Simulation summary

Crystal  Space group  System  Theory  Remark  Defect formation energy [eV]
Zr4SiC2  P21/m  neutral C interstitial, 28-atom cell, from the pure elements  SOGGA  doubtful: it includes the strain energy of another functional's geometry  0.29
Pt<sub>12</sub>PdIn<sub>3</sub>  P4/mmm, tetragonal  neutral Pd<sub>In</sub> (site 2 of 2), 32-atom host supercell, chemical potentials taken from the elemental phases  PET-OMat-S (machine-learned potential)  -  1.39
Nb<sub>5</sub>GaSb<sub>2</sub>  C2/c, monoclinic  neutral Nb<sub>Sb</sub>, 32-atom host supercell, chemical potentials taken from the elemental phases  BEEF-vdW  doubtful: it includes the strain energy of another functional's geometry  1.33
Ga<sub>6</sub>AlAs<sub>5</sub>Sb<sub>2</sub>  I-4m2, tetragonal  neutral V<sub>As</sub> (site 3 of 3), 28-atom host supercell, chemical potentials taken from the elemental phases  HSE  doubtful: it includes the strain energy of another functional's geometry  3.37
Ba<sub>2</sub>CuGe<sub>3</sub>  Fmmm, orthorhombic  neutral V<sub>Ba</sub> (next to 4 Cu and 8 Ge), 24-atom host supercell, chemical potentials taken from the elemental phases  PET-MAD-S 1.6 (machine-learned potential)  -  3.21
copper germanide  P6<sub>3</sub>/mmc, hexagonal  neutral Cu<sub>Ge</sub>, 24-atom simulation cell, Cu-rich chemical potentials  HSE  doubtful: it includes the strain energy of another functional's geometry  -0.09
Ba2Cu2SSe2  C2/m  neutral S-on-Se antisite, 28-atom cell, from the pure elements  r²SCAN  -  -0.06
Mg<sub>2</sub>TiSiN<sub>4</sub>  Pmn2<sub>1</sub>, orthorhombic  neutral V<sub>Si</sub>, 32-atom host supercell, chemical potentials taken from the elemental phases  r²SCAN  -  11.83
Li<sub>2</sub>IrSi<sub>3</sub>  P6<sub>3</sub>/mmc, hexagonal  neutral Si<sub>Li</sub>, 36-atom host supercell, chemical potentials taken from the elemental phases  r²SCAN  -  2.05
Ir<sub>2</sub>RhGa<sub>6</sub>  P-3m1, trigonal  neutral Ga<sub>Rh</sub>, 36-atom host supercell, chemical potentials taken from the elemental phases  r²SCAN  doubtful  1.45
MnSnIn<sub>4</sub>S<sub>8</sub>  R3m, rhombohedral  neutral V<sub>S</sub> (next to 4 In), 28-atom host supercell, chemical potentials taken from the elemental phases  LDA  not the ground state; doubtful: it includes the strain energy of another functional's geometry  1.73
Co<sub>2</sub>Ni<sub>3</sub>Cu<sub>2</sub>  I4mm, tetragonal  neutral V<sub>Cu</sub> (next to 8 Cu and 4 Ni), 35-atom host supercell, chemical potentials taken from the elemental phases  r2SCAN+rVV10  doubtful: it includes the strain energy of another functional's geometry  1.45
InGa4Al2As7  R3m  neutral As vacancy (site 3 of 7), 42-atom cell, from the pure elements  r2SCAN+D3(BJ)-ATM  doubtful: it includes the strain energy of another functional's geometry  4.61
FeCo5Ga2  I4/mmm  neutral Fe-on-Ga antisite, 32-atom cell, from the pure elements  r2SCAN+rVV10  doubtful: it includes the strain energy of another functional's geometry  -0.23
MgIr<sub>2</sub>Sn<sub>2</sub>  Pmmn, orthorhombic  neutral V<sub>Ir</sub> (8-fold site), 30-atom host supercell, chemical potentials taken from the elemental phases  r2SCAN-L  doubtful: it includes the strain energy of another functional's geometry  0.94
In<sub>4</sub>AlPAs<sub>4</sub>  Cm, monoclinic  neutral Ar<sub>i</sub>, 30-atom host supercell, chemical potentials taken from the elemental phases  r²SCAN  -  3.43